We ran r²SCAN+U+rVV10 on FeNbO2F4 (P21) and found that its volume per atom is 13.5 Å³ per atom.
We ran r²SCAN on an InSe₄Ti₂(100) slab (Fd-3m, No. 227) and found that its surface energy per unit area is 0.48 J m-2.